α-quartz SiO₂ (P3₂21), defect pair of Ge at the Si position and C at the Si position, charge -1, spin 1/2, about C1 symmetry, nucleus: O with 1 Si at 1.58 Å and 1 Ge at 1.80 Å, 1.8 Å from the atom with the most spin by r2SCAN on HSE06 geometries (remark: this charge is never the stable one) -> quadrupolar coupling constant χ of oxygen-17 -6.15 MHz, net spin within the atom's Voronoi cell 0.027 electrons